Simulation summary

Task: estimate the r²SCAN+rVV10 result for the point defect V_Se^{0} (site 4 of 8) in Nb2WMoSe8 (space group P3m1) (36-site supercell, all Δμ = 0 relative to the elemental phases).
Answer: formation energy 3.73 eV